Relaxed structures from a DFT study of the aqueous cleavage of the Si-O bond of Si(OSiH3)F2-OSiH3 (a cluster model of SiO2) by HF; 3 further explicit waters

They can include metastable forms and fragments. Learned potentials proposed many of the starting structures.

The products' complex (3 F, 13 H, 5 O and 3 Si atoms, singlet), relaxed in B3LYP-D4 in a continuum of water:
24
pbc="F F F"
F -1.205 -0.782 -2.633
Si -0.782 0.483 -1.769
F -1.044 1.698 -2.774
O 0.747 0.556 -1.362
Si 2.055 -0.177 -0.633
O -0.463 -1.608 -0.107
Si -0.645 -3.201 -0.499
F -1.848 0.725 -0.62
O 0.078 1.846 2.283
O -0.951 -0.667 2.301
O 0.024 3.298 -0.064
H 2.256 -1.531 -1.186
H 1.886 -0.2 0.831
H 3.21 0.68 -0.985
H 0.121 -3.439 -1.744
H -2.072 -3.545 -0.729
H -0.119 -4.068 0.586
H 1.011 1.783 2.537
H -0.607 0.265 2.285
H 0.081 2.344 1.43
H -0.681 -1.288 0.819
H -1.898 -0.587 2.491
H 0.83 3.165 -0.588
H 0.014 4.249 0.128

An intermediate (3 F, 13 H, 5 O and 3 Si atoms, singlet), relaxed in B3LYP-D4 in a continuum of water:
24
pbc="F F F"
F 1.541 -0.523 2.264
Si 0.539 -0.525 0.91
F 1.736 -1.364 0.049
O -0.611 -0.882 -0.384
Si -0.363 -1.777 -1.76
O 1.007 1.022 0.326
Si 2.372 1.499 -0.46
F -0.73 0.076 1.829
O 0.001 -2.357 1.607
O -2.525 0.729 -0.498
O -1.095 2.711 0.039
H -1.659 -1.766 -2.481
H 0.672 -1.178 -2.635
H -0.001 -3.177 -1.441
H 2.439 0.947 -1.836
H 2.325 2.979 -0.548
H 3.597 1.099 0.277
H -1.313 3.162 0.87
H 0.309 -2.518 2.516
H -3.198 0.549 0.182
H -1.767 -0.003 -0.418
H -2.039 1.632 -0.254
H -0.279 2.175 0.227
H -0.96 -2.509 1.618

An intermediate (3 F, 13 H, 5 O and 3 Si atoms, singlet), relaxed in B3LYP-D4 in a continuum of water:
24
pbc="F F F"
F -0.013 0.683 2.949
Si 0.535 0.589 1.371
F 1.132 2.15 1.356
O 1.216 0.32 -0.385
Si 2.785 -0.169 -0.812
O -0.941 0.969 0.643
Si -2.483 1.185 1.129
F 2.031 -0.03 1.857
O -0.017 -1.239 1.325
O -0.542 0.292 -2.305
O -1.381 -1.896 -0.774
H 2.782 -0.133 -2.291
H 3.758 0.792 -0.264
H 3.032 -1.542 -0.331
H -3.005 -0.002 1.855
H -2.619 2.37 2.016
H -3.315 1.403 -0.08
H -1.156 1.045 -2.32
H 0.675 -1.894 1.51
H -1.128 -2.742 -1.177
H -1.155 -1.209 -1.439
H -0.188 0.222 -3.206
H -0.532 -1.544 0.5
H 0.529 0.382 -1.128
